First-principles data

formula, symmetry, method, n(Ga 4p) per atom summed over filled states, mean energy of the filled gallium 4p states measured from the Fermi level [eV]
Ti5Ru4Ga, P4/mmm, DFT (r2SCAN), 2.5, -3.52